Ba$_{3}$Al$_{2}$GeSi in C2/c was studied in optPBE-vdW, where its E$_{form}$ equals -0.5 eV/atom.

Within optPBE-vdW, Ni2BiCuIn8 in P422 is found to have an E$_{form}$ of 0.0 eV/atom.

Li$_{3}$LaSb$_{2}$ in P$\bar{3}$m1 was studied in DFT (r2SCAN), where its E$_{form}$ equals -1.0 eV/atom.

PdSn3Bi3 in I4mm was studied in DFT (r2SCAN), where its E$_{form}$ equals 0.1 eV/atom.

Mg2La2Sb2P in I4/mmm was studied in MACE-MPA-0 (machine-learned potential), where its E$_{form}$ equals -0.9 eV/atom.

TaPt6Ni2 in C2/m was studied in MACE-MPA-0 (machine-learned potential), where its E$_{form}$ equals -0.4 eV/atom.

Within DFT (r2SCAN), Ti$_{6}$Ge$_{2}$Ta in P$\bar{6}$2m is found to have an E$_{form}$ of -0.3 eV/atom.

Within r2SCAN-L, Pd$_{7}$PbSb$_{2}$ in Fmmm is found to have an E$_{form}$ of -0.3 eV/atom.